First-principles data

According to r2SCAN, a +2 charged peroxide defect (self-trapped holes) in amorphous InGaZnO$_4$ with a low density of 5.53 g cm⁻³ (remark: a learned potential made the glass; not checked against measurements, and a related check on crystals missed) has a (+2/0) transition level standard deviation over sites at the upper edge of the valence band of 0.17 eV and a site-to-site standard deviation of the +2/0 thermodynamic transition level measured from the valence band maximum (sites at the valence band edge) of 0.20 eV. According to r2SCAN-D4//ωB97X-D3(BJ), gaseous Hf(SH)4 (name: tetrakis(sulfanyl)hafnium) (remark: not checked against measurements) has a VIE of 9.23 eV, an adiabatic IP of 8.96 eV, a vertical electron affinity EA_v of 0.64 eV, an AEA of 1.22 eV and a negative-ion vertical detachment energy of 1.65 eV. According to RPBE//rev-vdW-DF2, the reaction BCl2* → BCl* + Cl* on Ru(0001) precovered with 23.6 B per nm² (1.02 nm² cell) (remark: the layer has a lower arrangement that the search missed; the barrier may be too high, as the path starts above the reactants' lowest state; the surface itself rearranges; the layer rearranges into a lower form than its reference; the search may have missed a lower arrangement of the layer) has an activation energy from the adsorbed reactant of 0.53 eV and a transition-state energy relative to that on the clean surface, both referenced to the gas phase of 0.49 eV. According to transition-state theory with Eckart tunneling on r2SCAN-D4//ωB97X-D3(BJ), the gas-phase ligand exchange Si(CH3)3(N(CH3)2) + Zn(C2H5)2 → Si(CH2CH3)(CH3)3 + Zn(N(CH3)2)(C2H5) (remark: not checked against measurements) has a log₁₀ of the rate coefficient in cm³ molecule⁻¹ s⁻¹ at 100 °C in the high-pressure limit of -35.0, a log₁₀ of the rate coefficient in cm³ molecule⁻¹ s⁻¹ at 200 °C in the high-pressure limit of -31.3, a log₁₀ of the rate coefficient in cm³ molecule⁻¹ s⁻¹ at 300 °C in the high-pressure limit of -28.8 and a log₁₀ of the rate coefficient in cm³ molecule⁻¹ s⁻¹ at 400 °C in the high-pressure limit of -27.1. At the r2SCAN+rVV10 level, wurtzite AlN alloyed with B at 4.17% of the cation sites ((0001) film, -3% biaxial strain, one Al$_{46}$B$_2$N$_{48}$ SQS) (remark: not checked against measurements) shows a static dielectric constant perpendicular to c at fixed strain of 7.50 and a static k value along c at fixed strain of 8.89. According to r2SCAN, the Au$_{In}$ defect in bixbyite In$_2$O$_3$ (Ia-3, cubic) (net charge 0, at the In lattice position having 6 O atoms 2.13 to 2.23 Å away) has a 2-atom average of the O net atomic charge (Bader) at 2.0 Å from the defect center of -1.10 e, a 2-atom average of the O net atomic charge (Bader) at 2.1 Å from the defect center of -1.13 e, a 2-atom average of the O net atomic charge (Bader) at 2.6 Å from the defect center of -1.25 e, a 2-atom average of the In net atomic charge (Bader) at 3.3 Å from the defect center of 1.92 e, a 4-atom average of the In net atomic charge (Bader) at 3.5 Å from the defect center of 1.94 e and a 2-atom average of the In net atomic charge (Bader) at 3.7 Å from the defect center of 1.94 e. At the r2SCAN level, the Σ5 (001) twist grain boundary in rock-salt ZrN (remark: not checked against measurements) shows an excess energy of the grain boundary per unit area of 2.12 J/m2 and an excess volume per unit area of 0.57 Å. According to PBEsol on rescaled r2SCAN geometries, interstitial B in CoAl (Pm-3m) (most stable site, B next to 2 Co and 4 Al, B taken from α-rhombohedral B) (remark: not checked against measurements; run without spin, though r2SCAN would give the crystal moments) has a dissolution energy neglecting zero-point vibrations of 3.21 eV. According to LDA on r2SCAN+rVV10 geometries, an MFM capacitor at V = 0 (film: Pca21 Hf$_{0.5}$Zr$_{0.5}$O$_2$ (001), both electrodes: Mo (110)) (8 cation planes thick, ordered alloy, bcc Mo strained to fit the film, single domain, polarization counted from cubic fluorite, with Si in place of all the outermost cations at its top interface, at the top electrode) (remark: the same calculation in r2SCAN+rVV10 missed its lab check; an interface reacted; includes any change in the interface's bonding) has an electron barrier change ΔΦ$_n$ upon polarization switching (away from the electrode minus toward it) of 0.61 eV. According to HISS, an N dangling bond (backed by three Ga) with added H near the interface of SiO2 on the polar faces of GaN (1.1 Å into the GaN from interface 2, the N face, (000-1), of GaN against SiO2) (remark: one site in one model; a lower structure may be missing; not checked against measurements) has a H binding energy at fixed charge state q = 0 (free-atom reference, positive = bound) of 5.01 eV, a H BE w.r.t. isolated atom (Fermi level at GaN VB maximum, positive = bound) of 5.01 eV, a BE w.r.t. free H atom (positive = bound, midgap E$_F$ in GaN) of 5.01 eV and a H binding energy relative to the gas-phase atom (positive when bound, electron chemical potential at the GaN CBM) of 3.10 eV. According to HSE06-D3(BJ)//r2SCAN+rVV10, MoCl5 adsorbed on a full inhibitor layer of butylphosphonic acid (bound by BuPO3H2 + OH* → PC4H10O3* + H2O; 3.3 per nm²) on a-HfO$_2$ (6.7 OH/nm²) (1.19 nm² supercell) (remark: not checked against measurements; one patch of a glass that a learned potential made; the adsorbed precursor has a lower state, perhaps behind a barrier) has a non-dissociative adsorption energy (negative if bound) of -0.70 eV. According to r2SCAN+rVV10, an M-phase (P21/c) Hf$_{0.5}$Zr$_{0.5}$O$_2$ (-111) film with 5 layers of metal ions and vacuum on both sides (alternating Hf/Zr planes, (2×1) surface cell, no adsorbates) (remark: not checked against measurements) has a cation Bader charge averaged over cation layer 1 on both sides (layer 1 = outermost) of 2.63 e, a cation Bader charge averaged over cation layer 2 on both sides (layer 1 = outermost) of 2.67 e and a cation Bader charge averaged over cation layer 3 on both sides (layer 1 = outermost) of 2.67 e. At the rev-vdW-DF2 level, MeOH adsorbed on TiN(111), with a full layer of NH in the places of the next N (undissociated, 1.08 molecules/nm²) (remark: not checked against measurements; an idealized termination) shows an E$_{ads}$ (negative for stable adsorption) of -0.36 eV. According to CCSD(T)//PBE0-D3(BJ), the gas-phase reaction SeH(NEtMe) → SeH2 + MeN=CHMe (remark: not checked against measurements) has a reaction enthalpy at 298 K of 0.2 kJ mol⁻¹. At the harmonic transition-state theory on r2SCAN+rVV10//rev-vdW-DF2 level, the surface step CH$_3$CHCH* + O* → CH$_3$CHC* + OH* on the (0001) face of cobalt (remark: the same calculation in rev-vdW-DF2 missed its lab check on barriers) shows a base-10 logarithm of the per-site forward rate constant in s⁻¹ at 200 °C and unit coverages of 3.8, a base-10 logarithm of the per-site forward rate constant in s⁻¹ at 300 °C and unit coverages of 5.5, a base-10 logarithm of the per-site forward rate constant in s⁻¹ at 400 °C and unit coverages of 6.7 and a log10 of the reverse rate constant in s⁻¹ at 300 °C, per site at unit coverages of 4.7. At the optB88-vdW//r2SCAN+rVV10 level, the reaction O-H* + HfCp2Cl2 → O-Hf(C5H5)Cl2* + CpH (HfCp2Cl2 = dichlorobis(cyclopentadienyl)hafnium) at a full inhibitor layer of (dimethylamino)trimethylsilane (bound by SiMe3(NMe2) + H* → SiC3H9* + C2H7N; 2.8 per nm²), less one molecule per cell, on a-SiO$_2$ (4.1 OH/nm²) (1.45 nm² supercell) (remark: not checked against measurements; one patch of a glass that a learned potential made; the slab has a lower form) shows a transition-state energy referenced to the reactants at infinite separation of 0.95 eV, a reaction barrier from the adsorbed state of 2.06 eV, a ΔE‡ shift of the TS level by the inhibitor (inhibited − uninhibited, best site on each) of 1.04 eV, a ΔE, separated reactants → adsorbed products of -0.21 eV and a reaction energy from the separated reactants to the separated products of -0.16 eV. At the optB88-vdW//rev-vdW-DF2 level, the reaction Sc(CH3CH(CH2)CH3)Br2* → ScBr2* + CH3CH(CH2)CH3* on Al/Sc-terminated Al3Sc(111) (remark: this method puts whole depositions too far uphill) shows an energy of reaction with all species adsorbed separately of 0.23 eV. At the DLPNO-CCSD(T)/CBS//B3LYP-D4 plus ωB97M-V/SMD solvation with no outer waters and a literature proton hydration energy level, the aqueous equilibrium [Au(NH3)3(H2O)]³⁺ ⇌ [Au(NH3)3(OH)]²⁺ + H⁺ (remark: the same calculation in ωB97M-V/SMD missed its lab check; the method's mean absolute error on like measurements is 4.4 log units) shows a pK_a at 25 °C of -11.0. According to r2SCAN, an In atom (bonded to 6 O; 3.98 Å from the defect) at an O vacancy (charge +2; the missing O was bonded to 2 In and 1 Ga; nearest metals In at 2.1 Å, Ga at 2.5 Å, In at 2.6 Å, In at 3.2 Å and In at 3.3 Å) in a-InGaO (In:Ga = 1:1) (remark: not checked against measurements; a learned potential made the glass; includes a lasting rearrangement of the glass; without the cell's charged background, about 0.2 eV higher per unit of positive charge; with the core hole its sign may differ) has an initial-state chemical shift of the In 1s binding energy from its mean in the defect-free film of -0.22 eV and a ΔE$_B$(In 1s, initial state) with respect to the same site in the defect-free cell of -0.11 eV. At the HSE06 on r2SCAN geometries level, a hydroxyl's O at interstitial H (charge +1) in a-InZnO (In:Zn = 1:1) (remark: such values missed their lab check; a learned potential made the glass; some sites aren't minima in HSE06; most sites include a lasting rearrangement of the glass) shows a ¹⁷O C_Q magnitude (mean of the 3 sites with 1 In and 2 Zn neighbors) of 5.71 MHz and a size of the quadrupole coupling C_Q of ¹⁷O (mean over the 3 sites where it's bonded to 3 Zn) of 3.87 MHz. According to r2SCAN with semicore states, a Ga atom (bonded to 4 O at 1.82 to 1.88 Å) in a-In–Ga–Zn–O with cation ratio In:Ga:Zn = 2:2:1 (quenched structure 7, no defects) (remark: such values missed their lab check; a learned potential made the glass) has a ⁷¹Ga C_Q of 17.9 MHz. At the LDA on r2SCAN+rVV10 geometries level, an MFM capacitor at V = 0 (film: Pca21 Hf$_{0.5}$Zr$_{0.5}$O$_2$ (111), both electrodes: Ru (0001)) (6 cation planes thick, ordered alloy, hcp Ru strained to fit the film, abrupt single-domain model, polarization counted from cubic fluorite, with Nb in place of all the outermost cations and 1/2 O added for each outermost cation at its top interface, polarized away from the top interface) (remark: the same calculation in HSE06 missed its lab check) shows an electron injection barrier at the electrode from which the polarization points away of 1.20 eV, a Schottky barrier for electrons Φ$_{Bn}$ (P toward the contact) of 1.70 eV, a hole injection barrier at the electrode from which the polarization points away of 2.75 eV and a Φ$_p$ (P pointing toward the interface) of 2.25 eV. At the rev-vdW-DF2 level, TaI4 (P-1) (remark: not checked against measurements) shows a Gibbs energy of formation, harmonic approximation, 200 °C, I2 pressure 1 bar, from solid Ta of -0.432 eV/atom, a Gibbs energy of formation, harmonic approximation, 300 °C, I2 pressure 1 bar, from solid Ta of -0.370 eV/atom and a Gibbs energy of formation, harmonic approximation, 400 °C, I2 pressure 1 bar, from solid Ta of -0.309 eV/atom. At the RPBE level, Ni diffusion along the Σ5 (001) twist grain boundary in fcc Cu (remark: the same calculation in r2SCAN missed its lab check) shows an E$_m$ of the Ni–vacancy complex on Cu sites, ∥ [310] of 0.44 eV and an E$_m$ of the Ni–vacancy complex on Cu sites, ∥ [-130] of 0.46 eV.